Calculated properties

[MACE-MPA-0 (machine-learned potential)] WMoS4 (P-6m2, No. 187) (remark: doubtful: it includes the strain energy of another functional's geometry): formation energy per atom = -0.84 eV per atom
[LDA] Mg2CdGeO4 (P4mm, No. 99) (remark: doubtful: it includes the strain energy of another functional's geometry): formation energy per atom = -1.64 eV per atom
[PBE+D3] InBNP (P-6m2): formation energy per atom = 0.38 eV per atom
[PET-OMat-S (machine-learned potential)] NiRuAl5 (R3m, No. 160): formation energy per atom = -0.23 eV per atom
[PET-OMAD-S (machine-learned potential)] Cd2SSe (Amm2, No. 38) (remark: doubtful: it includes the strain energy of another functional's geometry): formation energy per atom = -0.39 eV per atom
[PBE] CaSc2TiO6 (Imm2) (remark: doubtful: it includes the strain energy of another functional's geometry): formation energy per atom = -3.21 eV per atom
[PET-OMat-S (machine-learned potential)] Cs2MnFeS4 (Imm2, No. 44) (remark: not the ground state): formation energy per atom = -0.89 eV per atom
[r2SCAN] Sc3GaN4 (P4/mmm, No. 123): formation energy per atom = -1.65 eV per atom
[r2SCAN] W2MoCrN4 (P-3m1, No. 164) (remark: doubtful): formation energy per atom = -0.45 eV per atom
[PBE] B5AlP4As2 (Cm, No. 8) (remark: doubtful: it includes the strain energy of another functional's geometry): formation energy per atom = -0.18 eV per atom
[PBE+U] Ca3FeTa2O9 (C2, No. 5): formation energy per atom = -3.20 eV per atom
[PBE+U] Cr4PbO8 (R-3m, No. 166): formation energy per atom = -2.03 eV per atom